First-principles data

At the vdW-DF2 level, AsH3 on the 0.5 ML threefold-O (2×1) precovered Mo(110) surface (adsorbed as the whole molecule, 0.89 per square nanometre) (remark: at best metastable, as a reacted form is lower in r2SCAN+rVV10) shows a shortest bond from adsorbate As to surface Mo of 2.83 Å.